We ran r²SCAN+rVV10 on K₂Yb₂BiSb (#99) and found that its VBM-referenced center of mass of the occupied Sb 5p partial DOS is -2.33 eV.